{"compound": "Zn0.25Mg0.75S0.6875Te0.3125/Zn0.25Mg0.75Se on Zn0.25Mg0.75S0.6875Te0.3125(001)", "method": "HSE06 with spin–orbit coupling", "CBO (Zn₀.₂₅Mg₀.₇₅Se relative to Zn₀.₂₅Mg₀.₇₅S₀.₆₈₇₅Te₀.₃₁₂₅) [eV]": -0.118, "VBO (Zn₀.₂₅Mg₀.₇₅S₀.₆₈₇₅Te₀.₃₁₂₅ relative to Zn₀.₂₅Mg₀.₇₅Se) [eV]": 0.591, "computed energy gap of Zn₀.₂₅Mg₀.₇₅S₀.₆₈₇₅Te₀.₃₁₂₅ [eV]": 2.66, "computed energy gap of Zn₀.₂₅Mg₀.₇₅Se [eV]": 3.14}
{"compound": "Ga₀.₈₇₅In₀.₁₂₅As/AlSb₀.₂₅As₀.₇₅, coherently strained to (001)-oriented GaAs", "method": "HSE06 with spin–orbit coupling", "CBO (AlSb0.25As0.75 relative to Ga0.875In0.125As) [eV]": 0.177, "VBO (Ga0.875In0.125As relative to AlSb0.25As0.75) [eV]": 0.139, "computed energy gap of Ga0.875In0.125As [eV]": 1.09, "computed energy gap of AlSb0.25As0.75 [eV]": 1.41}
{"compound": "InP/Zn₀.₆₂₅Cd₀.₃₇₅S₀.₀₆₂₅Se₀.₉₃₇₅, coherently strained to (110)-oriented InP", "method": "HSE06 with spin–orbit coupling", "remark": "this method failed a lab check: barrier for electrons", "CBO (Zn₀.₆₂₅Cd₀.₃₇₅S₀.₀₆₂₅Se₀.₉₃₇₅ relative to InP) [eV]": -0.0274}
{"compound": "Si0.21875Ge0.78125/Ge0.90625Sn0.09375 on Ge(001)", "method": "HSE06 with spin–orbit coupling", "CBO (Ge₀.₉₀₆₂₅Sn₀.₀₉₃₇₅ relative to Si₀.₂₁₈₇₅Ge₀.₇₈₁₂₅) [eV]": -0.0198, "VBO (Si₀.₂₁₈₇₅Ge₀.₇₈₁₂₅ relative to Ge₀.₉₀₆₂₅Sn₀.₀₉₃₇₅) [eV]": -0.334, "computed energy gap of Si₀.₂₁₈₇₅Ge₀.₇₈₁₂₅ [eV]": 0.813, "computed energy gap of Ge₀.₉₀₆₂₅Sn₀.₀₉₃₇₅ [eV]": 0.459}
{"compound": "GaAs0.3125Sb0.6875/CdS0.8125Se0.1875 on InP(110)", "method": "HSE06 with spin–orbit coupling", "remark": "this method failed a lab check: barrier for electrons", "CBO (CdS₀.₈₁₂₅Se₀.₁₈₇₅ relative to GaAs₀.₃₁₂₅Sb₀.₆₈₇₅) [eV]": -0.631}
{"compound": "β-Ga₁.₂₅Al₀.₇₅O₃/β-Al₁.₂₅In₀.₅Ga₀.₂₅O₃, coherently strained to (010)-oriented β-Al₁.₂₅In₀.₅Ga₀.₂₅O₃", "method": "a dielectric-dependent hybrid with spin–orbit coupling", "CBO (β-Al1.25In0.5Ga0.25O3 relative to β-Ga1.25Al0.75O3) [eV]": -0.330, "computed energy gap of β-Ga1.25Al0.75O3 [eV]": 5.71, "computed energy gap of β-Al₁.₂₅In₀.₅Ga₀.₂₅O₃ [eV]": 5.59}
{"compound": "AlAs/ZnSe₀.₉₃₇₅S₀.₀₆₂₅, coherently strained to (110)-oriented GaAs", "method": "HSE06 with spin–orbit coupling", "remark": "this method failed a lab check: barrier for electrons", "CBO (ZnSe0.9375S0.0625 relative to AlAs) [eV]": -0.181}
{"compound": "Ge₀.₂₁₈₇₅Si₀.₇₈₁₂₅/Ge, coherently strained to (001)-oriented Si₀.₈₇₅Sn₀.₁₂₅", "method": "HSE06 with spin–orbit coupling", "CBO (Ge relative to Ge0.21875Si0.78125) [eV]": 0.525, "VBO (Ge0.21875Si0.78125 relative to Ge) [eV]": -0.617, "computed energy gap of Ge0.21875Si0.78125 [eV]": 0.786, "computed energy gap of Ge [eV]": 0.694}
{"compound": "Al0.5Ga0.5As0.3125P0.6875/Al0.25Ga0.75As0.375P0.625 on GaAs(001)", "method": "HSE06 with spin–orbit coupling", "CBO (Al₀.₂₅Ga₀.₇₅As₀.₃₇₅P₀.₆₂₅ relative to Al₀.₅Ga₀.₅As₀.₃₁₂₅P₀.₆₈₇₅) [eV]": 0.118, "VBO (Al₀.₅Ga₀.₅As₀.₃₁₂₅P₀.₆₈₇₅ relative to Al₀.₂₅Ga₀.₇₅As₀.₃₇₅P₀.₆₂₅) [eV]": -0.167, "computed energy gap of Al₀.₅Ga₀.₅As₀.₃₁₂₅P₀.₆₈₇₅ [eV]": 1.83, "computed energy gap of Al₀.₂₅Ga₀.₇₅As₀.₃₇₅P₀.₆₂₅ [eV]": 1.78}
{"compound": "In₀.₅₆₂₅Ga₀.₄₃₇₅As₀.₁₂₅P₀.₈₇₅/In₀.₁₂₅Al₀.₆₈₇₅Ga₀.₁₈₇₅As₀.₈₇₅P₀.₁₂₅, coherently strained to (001)-oriented GaAs", "method": "HSE06 with spin–orbit coupling", "CBO (In₀.₁₂₅Al₀.₆₈₇₅Ga₀.₁₈₇₅As₀.₈₇₅P₀.₁₂₅ relative to In₀.₅₆₂₅Ga₀.₄₃₇₅As₀.₁₂₅P₀.₈₇₅) [eV]": 0.206, "VBO (In₀.₅₆₂₅Ga₀.₄₃₇₅As₀.₁₂₅P₀.₈₇₅ relative to In₀.₁₂₅Al₀.₆₈₇₅Ga₀.₁₈₇₅As₀.₈₇₅P₀.₁₂₅) [eV]": 0.0431, "computed energy gap of In₀.₅₆₂₅Ga₀.₄₃₇₅As₀.₁₂₅P₀.₈₇₅ [eV]": 1.67, "computed energy gap of In₀.₁₂₅Al₀.₆₈₇₅Ga₀.₁₈₇₅As₀.₈₇₅P₀.₁₂₅ [eV]": 1.92}
{"compound": "In₀.₆₂₅Ga₀.₃₇₅As₀.₉₃₇₅P₀.₀₆₂₅/InP, coherently strained to (001)-oriented InP", "method": "HSE06 with spin–orbit coupling", "CBO (InP relative to In₀.₆₂₅Ga₀.₃₇₅As₀.₉₃₇₅P₀.₀₆₂₅) [eV]": 0.355, "VBO (In₀.₆₂₅Ga₀.₃₇₅As₀.₉₃₇₅P₀.₀₆₂₅ relative to InP) [eV]": 0.434, "computed energy gap of In₀.₆₂₅Ga₀.₃₇₅As₀.₉₃₇₅P₀.₀₆₂₅ [eV]": 0.595, "computed energy gap of InP [eV]": 1.38}
{"compound": "GaSb/In₀.₃₁₂₅Ga₀.₆₈₇₅As₀.₂₅Sb₀.₇₅, coherently strained to (001)-oriented GaSb", "method": "HSE06 with spin–orbit coupling", "CBO (In₀.₃₁₂₅Ga₀.₆₈₇₅As₀.₂₅Sb₀.₇₅ relative to GaSb) [eV]": -0.351, "VBO (GaSb relative to In₀.₃₁₂₅Ga₀.₆₈₇₅As₀.₂₅Sb₀.₇₅) [eV]": 0.0746, "computed energy gap of GaSb [eV]": 0.589, "computed energy gap of In₀.₃₁₂₅Ga₀.₆₈₇₅As₀.₂₅Sb₀.₇₅ [eV]": 0.313}
{"compound": "Al0.125Ga0.875As0.875P0.125/AlP0.3125As0.6875, coherently strained to (001)-oriented AlP0.3125As0.6875", "method": "HSE06 with spin–orbit coupling", "CBO (AlP0.3125As0.6875 relative to Al0.125Ga0.875As0.875P0.125) [eV]": -0.230, "VBO (Al0.125Ga0.875As0.875P0.125 relative to AlP0.3125As0.6875) [eV]": 0.620, "computed energy gap of Al₀.₁₂₅Ga₀.₈₇₅As₀.₈₇₅P₀.₁₂₅ [eV]": 1.62, "computed energy gap of AlP0.3125As0.6875 [eV]": 2.01}
{"compound": "Cd₀.₈₁₂₅Zn₀.₁₈₇₅Se/Cd₀.₈₁₂₅Mg₀.₁₈₇₅S₀.₉₃₇₅Se₀.₀₆₂₅, coherently strained to (001)-oriented InP", "method": "HSE06 with spin–orbit coupling", "CBO (Cd0.8125Mg0.1875S0.9375Se0.0625 relative to Cd0.8125Zn0.1875Se) [eV]": 0.234, "VBO (Cd0.8125Zn0.1875Se relative to Cd0.8125Mg0.1875S0.9375Se0.0625) [eV]": 0.692, "computed energy gap of Cd0.8125Zn0.1875Se [eV]": 1.46, "computed energy gap of Cd₀.₈₁₂₅Mg₀.₁₈₇₅S₀.₉₃₇₅Se₀.₀₆₂₅ [eV]": 2.38}
{"compound": "β-Al0.75Ga1.25O3/β-Al0.5Ga1.5O3 on β-Al0.5Ga1.5O3(001)", "method": "a dielectric-dependent hybrid with spin–orbit coupling", "CBO (β-Al₀.₅Ga₁.₅O₃ relative to β-Al₀.₇₅Ga₁.₂₅O₃) [eV]": -0.235, "computed energy gap of β-Al₀.₇₅Ga₁.₂₅O₃ [eV]": 5.87, "computed energy gap of β-Al₀.₅Ga₁.₅O₃ [eV]": 5.55}
{"compound": "β-Ga₁.₇₅In₀.₂₅O₃/β-Ga₀.₇₅Al₁.₂₅O₃, coherently strained to (010)-oriented β-Ga₂O₃", "method": "a dielectric-dependent hybrid with spin–orbit coupling", "CBO (β-Ga0.75Al1.25O3 relative to β-Ga1.75In0.25O3) [eV]": 1.49, "computed energy gap of β-Ga1.75In0.25O3 [eV]": 4.85, "computed energy gap of β-Ga0.75Al1.25O3 [eV]": 6.37}